Simulation summary

formula  symmetry  theory  K0 [GPa]  measured
InN  -  PBEsol  136  bulk modulus = 125.5 GPa (wurtzite, fitted with unusually high pressure derivative 12.7, angle-dispersive X-ray diffraction)
diamond-cubic Ge  Fd-3m  PBE  59  bulk modulus = 75 GPa (4-coordinated)
Al₄Sb₃P  P-43m, #215  MACE-MPA-0 (machine-learned potential)  58  -
HfTaCSi  R3m, #160  PET-OMat-S (machine-learned potential)  177  -